First-principles data

crystal, system, method, remark, result
bare (1-102)-oriented α-Al2O3 substrate, "ordered monolayer of the sulfonic acid C8H18O3S (R-SO3H → RSO3* + H*, R = octyl, H* on a surface anion), 4.11 molecules/nm², 1 per cell", rev-vdW-DF2, not checked against measurements, reaction energy per molecule relative to the uncoated surface and gas-phase molecules (negative = favorable) -3.98 eV; area-normalized reaction energy with respect to the uncoated substrate and the vapor (negative values favorable) -16.3 eV/nm²
hydroxyl-covered m-ZrO2(-111) bearing 4.5 bridging OH/nm², "ordered monolayer of the silanetriol C18H40O3Si (O-H* + R-Si(OH)3 → O-Si(OH)2R* + H2O, R = octadecyl), 2.25 molecules/nm², 1 per cell", BEEF-vdW on rev-vdW-DF2 geometries, "not checked against measurements; the silanes aren't cross-linked; protons moved, so the layer isn't quite the equation's product; includes a rearrangement of the surface", reaction energy per molecule relative to the uncoated surface and gas-phase molecules (negative = favorable) -2.21 eV